Simulation summary

A 2D slab of PbO (+1.5% uniaxial strain in its plane, at right angles to a shortest lattice vector) was studied in PBEsol, where its electron affinity (EA) equals 2.05 eV.
In4B4As3Sb5 (#25) was studied in PET-OMat-S (machine-learned potential), where its Debye temperature from elastic constants equals 206.9 K.
Within PBE, Fe3Co2Ni (#10) (+1% biaxial strain in the (100) plane) is found to have a cell parameter a of 6.215 Å, a unit-cell parameter b of 2.857 Å, a unit-cell edge length c of 8.143 Å, a density ρ of 8.193 g cm⁻³, an average nearest-neighbour interatomic distance of 2.449 Å and a shortest center-to-vertex distance in the Co coordination polyhedron of 2.433 Å.
Within LDA, Cs2Ge2Cl3Br3 (Cm) (+1.5% shear strain between [001] and [010]) (remark: doubtful: the gap is so narrow that the bands may be inverted) is found to have an effective mass of electrons of 0.09 m0.
Within PBEsol, TiTaSi4 (#38) (+0.75% biaxial strain in the (001) plane) is found to have a cell parameter a of 3.603 Å, a unit-cell parameter b of 3.555 Å, a unit-cell edge length c of 13.46 Å, a density ρ of 6.574 g cm⁻³, an average nearest-neighbour interatomic distance of 2.517 Å and a shortest center-to-vertex distance in the Si coordination polyhedron of 2.418 Å.
Fe6HgO8 (#225) was studied in r2SCAN, where its highest spin magnetic moment among all atomic sites equals 3.450 μ_B.
Hf2S3Te (#46) was studied in MACE-MPA-0 (machine-learned potential), where its modulus of rigidity (Hill average) equals 22.09 GPa, its E_Hill equals 55.06 GPa, its isotropic Poisson ratio (VRH) equals 0.246, its longitudinal sound velocity vl (polycrystalline) equals 3.218 km s⁻¹, its polycrystalline transverse sound velocity equals 1.867 km s⁻¹ and its Debye temperature from elastic constants equals 210.0 K.
ZrHfO4 (#115) (on the lattice of ZrTiO4) was studied in WC, where its theoretical energy band gap equals 4.30 eV.
Within PBEsol, AlNbO4 (#31) is found to have a density ρ of 3.879 g cm⁻³, an average nearest-neighbour interatomic distance of 1.864 Å, a cell parameter a of 3.167 Å, a unit-cell parameter b of 9.920 Å, a unit-cell edge length c of 5.011 Å and an average Al-site bond length (7 nearest neighbors) of 2.403 Å.
Within LDA, PdAuAl4 (#166) (at 7.5 GPa) is found to have an electronic DOS in a window of about ±0.2 eV centered on the Fermi energy of 0.334 states/eV per atom.
GaBNP (#156) (at 15 GPa) was studied in WC, where its V/N equals 11.0 Å³ per atom.
InOBr (#59) (+3% uniaxial strain along [010]) was studied in GW (G0W0 from PBE), where its theoretical energy band gap equals 3.43 eV.
cubic ScPb2TaO6 was studied in r2SCAN, where its theoretical minimum direct energy gap equals 3.068 eV.
PbZrS3 (Pnma) was studied in HSE06@PBE, where its theoretical minimum direct energy gap equals 2.346 eV.
Within PET-OMat-S+D3(BJ) (machine-learned potential), InGa5As3Sb3 (#156) is found to have a C44 of 24.88 GPa.
MnCoSn4 (#97) was studied in r2SCAN (remark: not the ground state), where its magnetization M equals 0.70 μ_B/atom.
Within revTPSS, PbTiO2S (#38) (at 12 GPa) is found to have a V/N of 14.2 Å³ per atom.
TiO (P-62m) was studied in LDA (VWN), where its theoretical energy band gap equals 0.00 eV.
Sn5Ge2Si5 (P3m1) was studied in PBE, where its electronic DOS in a window of about ±0.4 eV centered on the Fermi energy equals 0.168 states/eV per atom.
Within optB88-vdW, NaLaHf2O6 (#123) (remark: doubtful: it includes the strain energy of another functional's geometry) is found to have an enthalpy of formation of -3.59 eV atom⁻¹.
Al4NPAs2 (#160) was studied in PBEsol, where its V/N equals 18.9 Å³ per atom.
Within PBEsol, Ag2PdPbO4 (I-4m2) is found to have a density ρ of 9.223 g cm⁻³, an average nearest-neighbour interatomic distance of 2.186 Å, a cell parameter a of 4.533 Å and an average Pb-site bond length (2 nearest neighbors) of 2.346 Å.
Within PBEsol, HfNbCN (#160) is found to have a V/N of 11.3 Å³ per atom.
PbSi5C3Ge3 (#156) was studied in rev-vdW-DF2, where its density ρ equals 5.220 g cm⁻³, its average nearest-neighbour interatomic distance equals 2.210 Å, its cell parameter a equals 3.166 Å, its unit-cell edge length c equals 22.04 Å and its average Pb-site bond length (10 nearest neighbors) equals 3.249 Å.